| Compound | Symmetry | Functional | Mean atomic volume [A^3/atom] |
|---|---|---|---|
| In2RuMoSe6 | P1 | r²SCAN+rVV10 | 24.4 |